| Crystal | Space group | Case | Method | Remark | Axial hyperfine parameter b of ⁹¹Zr (defined by A∥ = a + 2b) [MHz] |
|---|---|---|---|---|---|
| monoclinic ZrO2 | P2_1/c | chlorine substitutional on oxygen paired with a strontium substitutional on zirconium, charge -2, spin 1/2, on the O site with 3 Zr at a mean 2.09 Å, about C1 symmetry, nucleus: Zr with 6 O at 2.03 to 2.30 Å and 1 Cl at 2.49 Å, with the most spin | HSE06 | hardly checked against measurements for such a metal; the orbital term is left out, and may be large; the isotropic part lacks core polarization | 10.0 |